{"compound": "originally bare monoclinic ZrO2(-111) on which O has been replaced by 2 F at 0.8 per nm²", "system": "recoil ejection of F from the surface, momentum imparted along the outward normal to F lying 0.18 Å below the uppermost atom and held to the surface by 2 F-Zr bonds, 1.33 nm² surface cell at 0 K", "method": "r2SCAN", "remark": "on a coarse k-mesh that may miss the band edges", "calculated band gap of the slab (before the kick) [eV]": 4.15}